Ru (P6₃/mmc, No. 194), tensile axis ∥ [10-11], all other σij = 0 by RPBE → true tensile stress at 1% strain 4.40 GPa, true tensile stress at 2.5% strain 10.5 GPa, true tensile stress at 5% strain 18.8 GPa, true tensile stress at 7.5% strain 24.2 GPa, true tensile stress at 8.8% strain 25.6 GPa, true tensile stress at 9.6% strain 26.1 GPa
TiN (Fm-3m), in tension along [210], other stresses relaxed by DFT (PBEsol) (remark: past the first instability in r2SCAN) → true tensile stress at 12.5% strain 37.6 GPa, true tensile stress at 15% strain 39.2 GPa, true tensile stress at 16.1% strain 39.3 GPa, true tensile stress at 17.5% strain 39.1 GPa, true tensile stress at 20% strain 37.8 GPa
Ir (Fm-3m, No. 225), tensile axis ∥ [221], all other σij = 0 by r2SCAN meta-GGA → true tensile stress at 1% strain 6.16 GPa, true tensile stress at 2.5% strain 14.3 GPa, true tensile stress at 5% strain 25.3 GPa
Fe (Im-3m, No. 229), tensile axis ∥ [111], all other σij = 0 by r2SCAN meta-GGA (remark: functionals differ widely for this metal; past the first instability in PBEsol) → true tensile stress at 25% strain 24.7 GPa, true tensile stress at 27.5% strain 24.9 GPa, true tensile stress at 30% strain 24.9 GPa, true tensile stress at 32.5% strain 24.7 GPa, true tensile stress at 35% strain 24.3 GPa
gallium arsenide GaAs (F-43m, No. 216), uniaxial tension along [111] superimposed on a constant hydrostatic pressure of 4 GPa, other stress components relaxed, stress and strain relative to the hydrostatic state by RPBE → true tensile stress at 15% strain 13.8 GPa, true tensile stress at 17.5% strain 14.1 GPa, true tensile stress at 20% strain 13.7 GPa
Cu (Fm-3m, No. 225), tensile axis ∥ [100], all other σij = 0 by r2SCAN meta-GGA (remark: past the first instability in r2SCAN) → true tensile stress at 35% strain 27.8 GPa, true tensile stress at 37.5% strain 27.9 GPa, true tensile stress at 40% strain 27.8 GPa, true tensile stress at 42.5% strain 27.4 GPa, true tensile stress at 45% strain 26.8 GPa
C (Fd-3m), ordered alloy with Sn on 1 of 16 C sites, neutral C15Sn cell of symmetry F-43m, in tension along [111], other stresses relaxed by DFT (PBEsol) → true tensile stress at 1% strain 5.65 GPa, true tensile stress at 2.5% strain 12.5 GPa, true tensile stress at 3.8% strain 16.3 GPa, true tensile stress at 4.4% strain 17.6 GPa, true tensile stress at 5% strain 18.3 GPa, true tensile stress at 5.5% strain 18.5 GPa
CoSi2 (Fm-3m), fluorite-type structure, under a constant hydrostatic tension of 2 GPa, in tension along [100], other stresses relaxed, stress and strain counted from the hydrostatic state by RPBE (remark: past the first instability in r2SCAN) → true tensile stress at 60% strain 32.6 GPa, true tensile stress at 62.5% strain 32.4 GPa, true tensile stress at 65% strain 32.0 GPa
PtAl₂ intermetallic (Fm-3m, No. 225), cubic fluorite phase, [111] tensile loading, zero lateral and shear stresses by DFT (PBEsol) (remark: past the first instability in r2SCAN) → true tensile stress at 17.5% strain 13.9 GPa, true tensile stress at 20% strain 14.6 GPa, true tensile stress at 22.5% strain 15.4 GPa, true tensile stress at 25% strain 16.3 GPa, true tensile stress at 27.5% strain 16.9 GPa, true tensile stress at 30% strain 17.1 GPa
Si (Fd-3m, No. 227), ordered alloy with Sn on 1 of 16 Si sites, F-43m Si₁₅Sn cell, zero net charge, [111] tensile loading, transverse and shear stresses relaxed by RPBE → true tensile stress at 15% strain 16.0 GPa, true tensile stress at 17.5% strain 16.2 GPa, true tensile stress at 18.8% strain 16.0 GPa, true tensile stress at 20% strain 15.4 GPa
Rh (Fm-3m, No. 225), tensile axis ∥ [110], all other σij = 0 by r2SCAN meta-GGA → true tensile stress at 1% strain 4.08 GPa, true tensile stress at 2.5% strain 9.36 GPa, true tensile stress at 5% strain 15.8 GPa, true tensile stress at 7.5% strain 19.1 GPa, true tensile stress at 8.8% strain 19.7 GPa, true tensile stress at 10% strain 19.8 GPa
NiAl intermetallic (Pm-3m, No. 221), [111] tensile test under a steady hydrostatic tensile preload of 2 GPa, otherwise free to deform, stress and strain zeroed after preloading by r2SCAN meta-GGA (remark: past the first instability in r2SCAN) → true tensile stress at 27.5% strain 24.4 GPa, true tensile stress at 30% strain 24.0 GPa
aluminum nitride AlN (P6₃mc, No. 186), ordered alloy with B on 1 of 6 Al sites, wurtzite phase, neutral Al₅BN₆ cell with P31m symmetry, under uniaxial tensile stress in the [0001] direction by r2SCAN meta-GGA → true tensile stress at 1% strain 3.82 GPa, true tensile stress at 2.5% strain 9.68 GPa, true tensile stress at 5% strain 19.0 GPa, true tensile stress at 6.2% strain 23.1 GPa, true tensile stress at 7.5% strain 26.6 GPa, true tensile stress at 8.1% strain 27.9 GPa
Ta (Im-3m, No. 229), uniaxial tension along [111] superimposed on a constant hydrostatic pressure of 4 GPa, other stress components relaxed, stress and strain relative to the hydrostatic state by RPBE → true tensile stress at 1% strain 2.03 GPa, true tensile stress at 2.5% strain 4.98 GPa, true tensile stress at 5% strain 9.29 GPa, true tensile stress at 7.5% strain 12.0 GPa, true tensile stress at 8.8% strain 12.4 GPa, true tensile stress at 9.4% strain 12.4 GPa
MoSi2 (I4/mmm), C11b structure, in uniaxial strain normal to (001), lateral lattice held by r2SCAN meta-GGA (remark: past the first instability in r2SCAN) → true tensile stress at 12% strain 35.6 GPa, true tensile stress at 15% strain 37.6 GPa, true tensile stress at 18% strain 37.9 GPa, true tensile stress at 21% strain 36.4 GPa
TaN (P-6m2), WC-type structure, in tension along [10-11], other stresses relaxed by DFT (PBEsol) → true tensile stress at 1% strain 5.71 GPa, true tensile stress at 2.5% strain 13.7 GPa, true tensile stress at 5% strain 25.2 GPa, true tensile stress at 7.5% strain 33.3 GPa, true tensile stress at 10% strain 38.0 GPa, true tensile stress at 11.5% strain 38.6 GPa
Al2O3 (R-3c), corundum-type structure, in tension along [2-1-13], other stresses relaxed by RPBE → true tensile stress at 1% strain 3.59 GPa, true tensile stress at 2.5% strain 8.52 GPa, true tensile stress at 5% strain 15.4 GPa, true tensile stress at 6.2% strain 17.9 GPa, true tensile stress at 7.5% strain 19.7 GPa, true tensile stress at 8.6% strain 20.3 GPa
Au (Fm-3m, No. 225), tensile axis ∥ [110], all other σij = 0 by RPBE (remark: so low a stress is rough, and there may be a later peak) → true tensile stress at 1% strain 0.41 GPa, true tensile stress at 2.5% strain 0.76 GPa, true tensile stress at 3.8% strain 0.89 GPa, true tensile stress at 4.4% strain 0.90 GPa, true tensile stress at 5% strain 0.91 GPa, true tensile stress at 5.6% strain 0.88 GPa
indium phosphide InP (F-43m, No. 216), one-dimensional strain normal to (100), laterally clamped by DFT (PBEsol) → true tensile stress at 36% strain 18.1 GPa, true tensile stress at 39% strain 18.1 GPa, true tensile stress at 42% strain 17.9 GPa, true tensile stress at 45% strain 17.6 GPa
gallium nitride GaN (P6₃mc, No. 186), B4 structure, tensile axis ∥ [2-1-13], uniaxial stress state by r2SCAN meta-GGA → true tensile stress at 15% strain 33.5 GPa, true tensile stress at 17.5% strain 36.4 GPa, true tensile stress at 20% strain 37.6 GPa, true tensile stress at 21.2% strain 37.0 GPa, true tensile stress at 22.5% strain 24.0 GPa
Al (Fm-3m, No. 225), tensile axis ∥ [100], all other σij = 0 by r2SCAN meta-GGA → true tensile stress at 1% strain 0.98 GPa, true tensile stress at 2.5% strain 2.42 GPa, true tensile stress at 5% strain 4.63 GPa, true tensile stress at 7.5% strain 6.63 GPa, true tensile stress at 10% strain 8.46 GPa, true tensile stress at 12.5% strain 9.99 GPa
Ge (Fd-3m, No. 227), uniaxial tension along [100] superimposed on a constant hydrostatic pressure of 8 GPa, other stress components relaxed, stress and strain relative to the hydrostatic state by DFT (PBEsol) (remark: past the first instability in r2SCAN) → true tensile stress at 22.5% strain 18.2 GPa, true tensile stress at 23.8% strain 17.7 GPa, true tensile stress at 25% strain 16.9 GPa
gallium oxide Ga₂O₃ (C2/m, No. 12), prototype: β-Ga2O3, cell: b < c < a, beta = 104°, uniaxial strain ⊥ (001), lateral cell vectors fixed by DFT (PBEsol) (remark: past the first instability in r2SCAN) → true tensile stress at 11.1% strain 28.2 GPa, true tensile stress at 11.7% strain 28.5 GPa, true tensile stress at 12% strain 28.7 GPa, true tensile stress at 12.4% strain 27.8 GPa, true tensile stress at 12.8% strain 15.8 GPa, true tensile stress at 13.5% strain 11.9 GPa
zirconium nitride ZrN (Fm-3m, No. 225), tensile axis ∥ [100], all other σij = 0 by RPBE (remark: past the first instability in r2SCAN) → true tensile stress at 10% strain 25.2 GPa, true tensile stress at 12.5% strain 25.4 GPa, true tensile stress at 15% strain 24.6 GPa